According to WC, Nb1 O6 Pb2 Sn1 [I4/m, No. 87] (on the lattice of Ba2NbSnO6) has a density of states within about 0.2 eV of the Fermi level of 0.160 states/eV per atom.